Crystal	Space group	Case	Functional	Result
TlMnCl3	Pnma	(001) surface, film thickness 7.2 Å	HSE06	max. atomic spin moment ms 4.587 μB
La2NiN2	I4/mmm	-	HSE06	N(E) within ~0.4 eV of EF 0.175 states/eV per atom